Calculated properties

At the r2SCAN meta-GGA level, LaP5O14 (P21/c) shows a constant-volume specific heat (Cv, 298 K) of 0.598 J/g·K.

At the r2SCAN+U level, rhombohedral Sr3CaCoO6 (R-3c) shows a constant-volume specific heat (Cv, 298 K) of 0.494 J/g·K.

According to r2SCAN+rVV10, VO2F (Pnma) has a constant-volume specific heat (Cv, 298 K) of 0.709 J/g·K.

According to r2SCAN meta-GGA, orthorhombic La3GaOS5 (Pnma) has a constant-volume specific heat (Cv, 298 K) of 0.344 J/g·K.

At the r2SCAN+rVV10 level, yellow TlI shows a constant-volume specific heat (Cv, 298 K) of 0.150 J/g·K.

At the r2SCAN+rVV10 level, orthorhombic ZnBeTe2 (Pmn21) shows a constant-volume specific heat (Cv, 298 K) of 0.272 J/g·K.

At the r2SCAN meta-GGA level, trigonal CaBe2P2 (P-3m1) shows a constant-volume specific heat (Cv, 298 K) of 0.840 J/g·K.

At the r2SCAN meta-GGA level, triclinic BiTiNbO6 (P1) shows a constant-volume specific heat (Cv, 298 K) of 0.389 J/g·K.

According to r2SCAN meta-GGA, monoclinic ZnBeSe2 (Cm) has a constant-volume specific heat (Cv, 298 K) of 0.377 J/g·K.

At the r2SCAN meta-GGA level, monoclinic Gd2Hf2O7 (C2/m) shows a constant-volume specific heat (Cv, 298 K) of 0.279 J/g·K.

According to r2SCAN+U+rVV10, RbCrCl3 (C2/c) has a constant-volume specific heat (Cv, 298 K) of 0.485 J/g·K.

According to r2SCAN meta-GGA, monoclinic K3Eu(PO4)2 (P21/m) has a constant-volume specific heat (Cv, 298 K) of 0.555 J/g·K.

According to r2SCAN meta-GGA, Na2PdP2O7 (C2/c) has a constant-volume specific heat (Cv, 298 K) of 0.624 J/g·K.

According to r2SCAN meta-GGA, marcasite-type RuAs2 (Pnnm) has a constant-volume specific heat (Cv, 298 K) of 0.273 J/g·K.

According to r2SCAN+U, K2MnF5·H2O (P21/m) has a constant-volume specific heat (Cv, 298 K) of 0.851 J/g·K.

At the r2SCAN+rVV10 level, trigonal K3I2Br (P-3m1) shows a constant-volume specific heat (Cv, 298 K) of 0.326 J/g·K.